{"formula": "NbRh2V", "sg": "P4/mmm", "xc": "DFT-r2SCAN", "unscreened plasma energy of the conduction electrons [eV]": 5.08, "lowest plasmon energy [eV]": 9.58, "solar energy absorption of an opaque layer [%]": 36, "daylight transmission at 10 nm thickness [%]": 13, "average imaginary part of the interband relative permittivity (800–2500 nm)": 47}
{"formula": "AgCa5Ga4", "sg": "P4/mmm", "xc": "DFT-r2SCAN", "unscreened plasma energy of the conduction electrons [eV]": 5.76, "lowest unscreened intraband plasma energy over electric-field directions [eV]": 5.10, "lowest plasmon energy [eV]": 11.20, "plasmonic figure of merit −ε′/ε″ at 633 nm": 1.2, "solar energy absorption of an opaque layer [%]": 30, "daylight transmission at 10 nm thickness [%]": 43}
{"formula": "Pb3Zr5", "sg": "P63/mcm", "xc": "DFT-r2SCAN", "unscreened plasma energy of the conduction electrons [eV]": 2.41, "lowest unscreened intraband plasma energy over electric-field directions [eV]": 1.96, "lowest plasmon energy [eV]": 15.58, "solar energy absorption of an opaque layer [%]": 49, "daylight transmission at 10 nm thickness [%]": 24, "bandwidth of hyperbolic dispersion [eV]": 0.00}
{"formula": "CaHg2", "sg": "P6/mmm", "xc": "DFT-r2SCAN", "unscreened plasma energy of the conduction electrons [eV]": 5.24, "lowest unscreened intraband plasma energy over electric-field directions [eV]": 4.79, "lowest plasmon energy [eV]": 2.24, "above-plasmon transparency window width [eV]": 0.00, "plasmonic figure of merit −ε′/ε″ at 633 nm": 0.81, "solar energy absorption of an opaque layer [%]": 33}